{"formula": "tetragonal ScZrRuGa", "sg": "P4mm, no. 99", "xc": "r²SCAN", "bulk modulus [GPa]": 128}
{"formula": "monoclinic Ca2GaSbO6", "sg": "P21/c, no. 14", "xc": "r²SCAN", "bulk modulus [GPa]": 175}
{"formula": "tetragonal Ti4NiAl11", "sg": "P4mm, no. 99", "xc": "r²SCAN", "bulk modulus [GPa]": 119}
{"formula": "tetragonal Mg5PdZn4", "sg": "P4/mmm, no. 123", "xc": "r²SCAN", "bulk modulus [GPa]": 64}